Computed values

| Compound | Space group | Case | Functional | Calculated maximum bandgap in the neighbourhood of the Fermi energy [eV] | Calculated energy of the lowest unoccupied state relative to the highest occupied state [eV] |
|---|---|---|---|---|---|
| AlZn2AgS4 | I-42m, no. 121 | gallium dopant on an aluminum site (Ga(Al)), on 1 of 4 sublattice sites | HSE06 hybrid DFT | 3.000 | 3.000 |